[HISS] oxygen vacancy in low-density amorphous InGaZnO4 (5.53 g/cm³) (remark: a learned potential made the glass; not checked against measurements): standard deviation over sites of the lowest single-hop barrier (charge +2, the vacancy moves) = 0.44 eV